Ga on Si's site near the interface of amorphous SiO2 on amorphous InGaZnO4 (model 2) (5.7 Å into the amorphous SiO2 from interface 1, at a site bonded to 4 O) was studied in HSE06 hybrid DFT (remark: one site in one model; this method missed its lab check), where its ε_vert(0→-1) − E_VBM(a-InGaZnO4) equals 2.05 eV, its energy gained by relaxing the defect in charge state -1 from the geometry of charge state 0 equals 1.73 eV and its configuration coordinate displacement ΔQ for the 0/-1 transition equals 3.2 amu^½ Å.